According to DFT (r2SCAN), Mo7V3 (space group C2/m) has a plasma frequency of 6.59 eV, a rms Fermi velocity of 7.16 ×10⁵ m/s, a resistivity times mean free path of 8.60 ×10⁻¹⁶ Ω m², a lowest plasma frequency of 6.47 eV, a highest plasma frequency of 6.73 eV and a resistivity times mean free path along best axis of 8.22 ×10⁻¹⁶ Ω m².
According to DFT (r2SCAN), AuAgZr4C2 (space group Amm2) has a plasma frequency of 3.08 eV, a rms Fermi velocity of 3.05 ×10⁵ m/s, a resistivity times mean free path of 18.4 ×10⁻¹⁶ Ω m², a lowest plasma frequency of 2.64 eV, a highest plasma frequency of 3.58 eV and a resistivity times mean free path along best axis of 15.6 ×10⁻¹⁶ Ω m².
According to DFT (r2SCAN), Al10NiLa2 (space group I4/mmm) has a plasma frequency of 3.28 eV, a rms Fermi velocity of 5.93 ×10⁵ m/s, a resistivity times mean free path of 29.2 ×10⁻¹⁶ Ω m², a lowest plasma frequency of 2.32 eV, a highest plasma frequency of 3.67 eV and a resistivity times mean free path along best axis of 24.3 ×10⁻¹⁶ Ω m².
According to DFT (r2SCAN), Cu2Pt3Mg2 (space group Cmmm) has a plasma frequency of 5.73 eV, a rms Fermi velocity of 7.69 ×10⁵ m/s, a resistivity times mean free path of 12.2 ×10⁻¹⁶ Ω m², a lowest plasma frequency of 5.17 eV, a highest plasma frequency of 6.05 eV and a resistivity times mean free path along best axis of 10.3 ×10⁻¹⁶ Ω m².